Calculated properties

When intermetallic CoAgCu2 in P-6m2, #187 is calculated with DFT-PBEsol, the minimum optical phonon frequency ω_min at the Γ point (imaginary modes negative) is 58.94 cm-1.
We ran PET-OMat-S (machine-learned potential) on Ni2GaAs in Pmc21 and found that its minimum optical phonon frequency ω_min at the Γ point (imaginary modes negative) is 91.40 cm-1.
When AlGa3As3Sb in Cm, #8 is calculated with DFT-PBEsol, the minimum optical phonon frequency ω_min at the Γ point (imaginary modes negative) is 50.48 cm-1.
When TaNb2CN2 in Imm2 is calculated with DFT-PBE, the minimum optical phonon frequency ω_min at the Γ point (imaginary modes negative) is 98.55 cm-1.
We ran DFT (LDA) on a 2D sheet of graphite (C) in P6_3/mmc, #194 (layer count 3) and found that its minimum optical phonon frequency ω_min at the Γ point (imaginary modes negative) is 23.98 cm-1.
When intermetallic Mg10CdPb in P-62m, #189 is calculated with MACE-MPA-0 (machine-learned potential), the minimum optical phonon frequency ω_min at the Γ point (imaginary modes negative) is 46.28 cm-1.
When ZrHf2CN in R3m, #160 is calculated with DFT-PBEsol, the minimum optical phonon frequency ω_min at the Γ point (imaginary modes negative) is 66.27 cm-1.
When lead cadmium telluride (PbCdTe2) in R-3m, #166 is calculated with DFT-PBEsol, the minimum optical phonon frequency ω_min at the Γ point (imaginary modes negative) is 54.92 cm-1.
We ran PET-OMat-S (machine-learned potential) on intermetallic Fe2CoNi in Cmcm, #63 and found that its minimum optical phonon frequency ω_min at the Γ point (imaginary modes negative) is 94.76 cm-1.
We ran DFT-PBEsol on WHfN2O2 in Pc, #7 and found that its minimum optical phonon frequency ω_min at the Γ point (imaginary modes negative) is 119.1 cm-1.
We ran SevenNet-0 (machine-learned potential) on Zn5S3Te2 in C2 and found that its minimum optical phonon frequency ω_min at the Γ point (imaginary modes negative) is 62.22 cm-1.
We ran DFT-PBE on indium gallium aluminum antimonide (InGa2Al2Sb5) in Imm2, #44 and found that its minimum optical phonon frequency ω_min at the Γ point (imaginary modes negative) is 38.84 cm-1.